{"formula": "Ti substituting for Hf at the (011) twin boundary in monoclinic HfO2", "case": "substituting for Hf 0.4 Å from the boundary plane, charge 0, one solute atom per 1.13 nm²", "xc": "r2SCAN", "remark": "not checked against measurements", "E_seg vs. substitutional solute in bulk HfO2 (E_seg < 0: segregation favored) [eV]": -0.34}